First-principles data

| Compound | Space group | Method | Remark | Result |
|---|---|---|---|---|
| Pt7RhO15F(01-11) | P3_1, trigonal | r2SCAN | may be polar | surface energy 1.8 J/m2 |
| Na2BaGeTe4 | I-42m, tetragonal | PBEsol | - | ρ 4.64 g/cm3; energy above the lowest-energy combination of other phases 33 meV per atom |